(100) surface of β-ZrF4, reaction Zr* + 4 F* + Si(CH3)3(OCH3)(g) → Zr vacancy + ZrF3(OCH3)(g) + SiF(CH3)3(g) at a top Zr atom (originally bonded to 6 F), 1.54 nm² cell by RPBE//r2SCAN+rVV10 (remark: r2SCAN+rVV10 missed its lab check on which materials etch) -> ΔE_overall per atom removed 0.45 eV
tantalum(IV) carbide (TaC) in Fm-3m, diffusion of interstitial manganese by DFT (r2SCAN) -> QTAIM charge of Mn in the ground-state configuration 0.53 e, magnetic moment of Mn in the lowest-energy state 1.49 μB, relaxation volume in the lowest-energy state 17.4 Å3, d_min(Mn-C) in the lowest-energy configuration 1.93 Å, d_min(Mn-Ta) in the lowest-energy configuration 2.30 Å
the gas-phase dissociative electron attachment e⁻ + MoCl2(OH) → MoCl(OH) + Cl⁻ by r2SCAN-D4//ωB97X-D3(BJ) (remark: not checked against measurements) -> thermochemical threshold at 0 K 0.66 eV
1T-PtS2 monolayer, free-standing, with one top-side S point vacancy and one Ag atom, where it lands from below by r2SCAN+rVV10 -> atoms-in-molecules (AIM) charge on Ag 0.50 e, Hirshfeld spin moment of Ag 0.03 μB, total magnetisation 1 μB, nearest-neighbor Ag–S distance 2.40 Å, nearest-neighbor Ag–Pt distance 2.78 Å
amorphous Al2O3 with 7.2 OH groups/nm², C atom (bonded to O and 2 C; C-O 1.27 Å, C-C 1.39 to 1.54 Å) of intact adsorbed hexafluoroacetylacetone (enol), coverage 0.90 per nm² by r2SCAN ΔSCF on r2SCAN+rVV10 geometries (remark: not checked against measurements; one small patch, and a learned potential made the glass; the surface is metastable, as it has a lower form; less sure, as electrons probably drifted into a level that the hole pulls down) -> C 1s core-level shift (CLS) with respect to the C atom of the free Hhfac molecule that is bonded to O and 2 C and lies 1.31, 1.36 and 1.52 Å from its heavy neighbours -0.96 eV, final-state (screening) part of the C 1s shift (relative to C bonded to O and 2 C in gaseous Hhfac, 1.31, 1.36 and 1.52 Å from its heavy neighbours) -1.23 eV
α-quartz silicon(IV) oxide in P3_221, Cr_{i} center by r2SCAN with HSE06 band edges (remark: a lower state may be missing; the carriers may be the host's own; a charge may not be stable; a further charge may be stable) -> maximum stable charge state 3 e
pseudomorphic Mo on Rh(110) by r2SCAN+rVV10 (remark: this method missed its lab check on wetting; the slab's magnetism may be an artefact) -> energy per atom to add ML 1, referenced to strain-free bulk metal (negative if wetting) 0.09 eV, formation energy per atom of monolayer 2 relative to the unstrained bulk metal 0.34 eV, formation energy per atom of monolayer 3 relative to the unstrained bulk metal 0.36 eV, excess surface energy of the monolayer-covered substrate over the bare substrate, bulk-metal reference 0.15 J m-2, E_b per atom at 1 ML vs. free atoms (positive = bound) 5.89 eV, energy per atom to bury the first monolayer beneath the top substrate layer -0.68 eV
thermal ALD of Mo on Mo(110) from MoH2(EtCp)2, then O3, then H2, doses: 10 Pa for 2 s then 100 Pa for 10 s then 100 Pa for 10 s, with 5 s purges by a mean-field microkinetic model on rev-vdW-DF2 (worse than guessing on published processes) (remark: this model missed its lab check; the precursor already loosens a ligand as it lands; the model has no sink for the precursor's carbon, so any that stays limits growth; saturation is unsure, as dense layers rebuild the surface; self-limited growth) -> net Mo growth per cycle at 400 °C 1.5 atoms/nm²
electron-impact fragmentation of B(SiH3)3 gas into the positive ion B(SiH3)2⁺ and the negative ion SiH3⁻ by CCSD(T)//ωB97X-D3(BJ) (remark: not checked against measurements) -> thermochemical threshold at 0 K 9.31 eV
pristine ruthenium (0001) substrate, Ta atom (in Cl4Ta; bonded to 4 Cl, and to 2 Ru of the surface) of the adsorbed product of the step TaCl5 → TaCl4* + Cl*, coverage 0.99 per nm² by r2SCAN ΔSCF on r2SCAN+rVV10 geometries (remark: its lab check passed, but had no case like this; its calibration, in a metal, may not carry over; the product may have lower forms; less sure for a transition metal in a compound) -> Ta 4f7/2 core-level binding energy relative to E_F (calibrated against one experimental peak) 24.17 eV
clean CoSi2(111) with the surface stacking sequence Si/Co/Si, C atom (in C4H10AlO; bonded to H, O and 2 C) of reacted AlMe2(OiPr) (split into C4H10AlO (on Co and Si) and CH3 (on Si)), coverage 0.91 per nm² by RPBE ΔSCF on r2SCAN+rVV10 geometries (remark: its lab check passed, but had no case like this; other products may be lower) -> C 1s core-level binding energy relative to E_F (calibrated against one experimental peak) 286.42 eV
gas-phase dissociative ionization e⁻ + SnF4(NCMe) → SnF4⁺ + MeCN + 2 e⁻, NCMe: acetonitrile by ωB97M-V//ωB97X-D3(BJ) (remark: not checked against measurements) -> thermochemical threshold at 0 K 14.79 eV
monoclinic ZrO2 in P21/c, Sb on Zr's site, charge 0, spin 1/2, about C1 symmetry, nucleus: O with 3 Zr at 2.11 to 2.22 Å, 2.55 Å from the atom with the most spin by r2SCAN on HSE06 geometries (remark: this charge is never the stable one) -> net spin within the atom's Voronoi cell 0.045 electrons
TaO(OH)3(H2O)2 + C3H6O3 = Ta(C3H4O3)(OH)3(H2O) + 2 H2O (aqueous), ligand, in any protonation state: L-lactate by ωB97M-V/SMD//B3LYP-D4 with no outer waters (remark: not checked against measurements, and ωB97M-V/SMD's mean absolute error on binding constants is 8.1 log units) -> logarithmic equilibrium constant log K at 25 °C 10.0, standard Gibbs free energy of reaction at 25 °C -57.0 kJ mol⁻¹
gas-phase dissociative electron attachment e⁻ + guan → (CH3)2NC(N)NCH(CH3)2⁻ + iPr, parent molecule: the neutral radical of the N,N'-diisopropyl-2-dimethylamidoguanidinato ligand by r2SCAN-D4//ωB97X-D3(BJ) (remark: not checked against measurements) -> thermochemical threshold at 0 K 0.93 eV
Hf–Hf pair (neutral atoms, isolated), lowest electronic state found, head-on collision, by centre-of-mass energy by scalar-relativistic r2SCAN (remark: not checked against measurements; lacks spin-orbit coupling, which matters here) -> minimum approach distance at an energy of 1 eV 1.892 Å, minimum approach distance at an energy of 3 eV 1.807 Å, minimum approach distance at an energy of 10 eV 1.638 Å, minimum approach distance at an energy of 30 eV 1.438 Å, minimum approach distance at an energy of 100 eV 1.189 Å
titanium diboride (TiB2) in P6/mmm, molybdenum diffusion by exchange with a vacancy, on Ti's site, paired with a vacancy of Ti, rich limits set by the pure elements or spontaneous vacancies, ignoring other compounds by DFT (r2SCAN) (remark: this method missed its lab check; may not be converged with the cell's size; diffusion in real samples may be far faster) -> activation energy for diffusion including vacancy formation in the titanium-rich limit 11.94 eV, activation energy for diffusion including vacancy formation in the boron-rich limit 8.58 eV
the gas-phase dissociation CF2=CFCH=CH2 → CH2CHCFCF + F, parent molecule: 1,1,2-trifluoro-1,3-butadiene by ωB97M-V//ωB97X-D3(BJ) (remark: not checked against measurements) -> bond dissociation energy at 0 K 5.56 eV
gas-phase reaction WF6 → WF5 + F by a collision-limit estimate on CCSD(T)//PBE0-D3(BJ) (remark: not checked against measurements) -> upper bound on log10(k∞/s⁻¹) at 200 °C -35.2, upper bound on log10(k∞/s⁻¹) at 300 °C -25.7, upper bound on log10(k∞/s⁻¹) at 400 °C -19.1
alpha-tin(II) oxide in P4/nmm, Li_{Sn} center by hybrid DFT (HSE06) -> nearest-neighbour Li–O distance, charge state -1 2.01 Å, distance of the Li atom from the lattice site, charge -1 0.70 Å
third intermediate in the aqueous cleavage of the Hf-O bond of Hf(OH)3-OHf(OH)3 (a cluster model of HfO2) by HF2⁻, 3 further explicit waters, etchant at 1 mol/L, a path on which the metal first binds the new group; at this point: with the bond whole and a new group other than water on the metal by ωB97M-V/SMD//B3LYP-D4 -> bond order (Wiberg) of the Hf–O linkage to the departing fragment 0.43, intrinsic atomic orbital (IAO) charge on the Hf center 1.76 e, IAO atomic charge on the departing O atom -0.82 e
wurtzite beryllium monoxide, diffusion of interstitial hydrogen, path: the lowest for long-range travel within one plane, charge +1 by hybrid DFT (HSE06) (remark: not checked against measurements) -> activation barrier for hopping 0.74 eV
Ir (fcc) sigma-3 (112)[1-10] symmetric tilt grain boundary containing C, most stable site, one solute atom per 0.72 nm² by DFT (r2SCAN) -> distance between the carbon solute and its closest iridium neighbor 2.03 Å, net Bader charge of the C solute -0.57 e, Voronoi cell volume of the C solute 9.5 Å3
4H phase of SmScO3, stress-free by r2SCAN+rVV10 (remark: not checked against measurements; the 4H hexagonal cell's phonons weren't tested) -> excess energy over the perovskite form 638.4 meV per formula unit
atomic N on the Al-terminated θ-CuAl2(001) surface, 1.4 N atoms/nm², most stable site by rev-vdW-DF2 -> largest atomic displacement in the host lattice 0.67 Å, energy penalty for host lattice deformation 0.25 eV
a-SiCN:H with 39 at.% H (modeled as Si36N22C28H54), one He atom, at one cell's bottleneck, in a ring of 12 Si, 5 C and 7 N atoms, centred 1.76 Å from the nearest atom of the undisturbed glass, closest contact He to H 1.93 Å by r2SCAN+rVV10 (remark: not checked against measurements; the glass is a bond-switching model) -> gas permeation barrier, taken as the maximum insertion energy along the easiest path through the glass with respect to the free gas 0.42 eV, diffusion barrier (highest point on the lowest-barrier path through the glass, relative to the lowest-energy site) 0.45 eV, ΔZPE (permeation barrier) 0.05 eV
clean (110) surface of tungsten, tetrakis(dimethylamido)hafnium adsorbed on a full inhibitor layer of isopropanol (bound by iPrOH → C3H7O* + ½ H2; 4.0 per nm²), less one molecule per cell,, 1.48 nm² cell by transition-state theory on optB88-vdW//r2SCAN+rVV10 (remark: not checked against measurements; with estimated vibrations) -> log10 k_des (k_des in s⁻¹) for desorption of the intact molecule at 150 °C 10.1, log10 k_des (k_des in s⁻¹) for desorption of the intact molecule at 250 °C 11.8, log10 k_des (k_des in s⁻¹) for desorption of the intact molecule at 350 °C 13.0
elemental silicon (Si), nearest-neighbor Te_{Si}–Vac_{Si} pair, net spin 2 μB at charge 0 and 1 μB at charge -1 by DFT (r2SCAN) (remark: the spin is unsure; this method missed its lab check) -> acceptor level (-/0) above E_v 0.71 eV, acceptor level (-/0) below E_c 0.06 eV
the gas-phase dissociation AlCl(SMe) → Al(SMe) + Cl by PBE0-D3(BJ)//ωB97X-D3(BJ) (remark: not checked against measurements) -> bond dissociation energy at 0 K 3.44 eV
CaRh2P2 in I4/mmm, r2SCAN structure by LAK + Boltzmann transport with a constant mean free path (remark: the same calculation in r2SCAN missed its lab check; so anisotropic that a polycrystal's value can lie far from the mean) -> 295 K Hall concentration (unsigned, from the mean Hall coefficient) 3.57 ×10²² cm⁻³, Hall mobility per nm of mean free path at 295 K 0.886 cm²/(V s)
(001)-(2×1) surface of Si with a Ge surface layer one atom thick, clean away from the reaction site, reaction SnH2* → Sn* + H2(g) (elimination from an adsorbed fragment; the group's H leaves with one of its own H atoms) bridging neighbouring atoms of two dimers in one row (Ge and Ge), 2.36 nm² cell by HSE06-D3(BJ)//r2SCAN+rVV10 (remark: not checked against measurements; the initial surface has a lower form; the surface rearranged as it relaxed) -> energy of reaction to the separated products -0.23 eV, reaction energy to the adsorbed products, before desorption -0.35 eV
elementary step CH3CH(CH2)OH* + * → CH3C(CH2)OH* + H* on Co(0001) by harmonic transition-state theory on rev-vdW-DF2 (remark: this method missed its lab check on barriers) -> log10(k_f/s⁻¹) at 200 °C 11.9, log10(k_f/s⁻¹) at 300 °C 12.0, log10(k_f/s⁻¹) at 400 °C 12.1, log10 of the site-normalized backward rate constant in s⁻¹ at unit coverages, 300 °C 7.3